Q: What does r²SCAN give for orthorhombic HfZr2V2MnGe3 [Pmmn, no. 59]?
A: The mean E_vac for a set of vacancies is 2.49 eV.

Q: What does r²SCAN give for V5Mn4Fe2 [I4/mmm]?
A: The mean E_vac for a set of vacancies is 2.74 eV.

Task: estimate the r²SCAN result for hexagonal NbMoSi [P-62m, no. 189].
Answer: mean E_vac for a set of vacancies 2.55 eV

Q: What does PBEsol give for LaYGe2 [Pmn21]?
A: The mean E_vac for a set of vacancies is 1.91 eV.